{"formula": "orthorhombic Zn₂Pd₃Cd₂Mg", "sg": "Immm", "xc": "PBEsol", "longitudinal speed of sound in a polycrystal [km/s]": 4.348, "transverse speed of sound in a polycrystal [km/s]": 2.141, "elastic Debye temperature [K]": 286.1}
{"formula": "monoclinic ZrCaGeO₅", "sg": "C2/c", "case": "(001) in-plane biaxial strain of +1.6%", "xc": "HSE06+BSE", "refractive index at 589 nm with excitons": 2.007}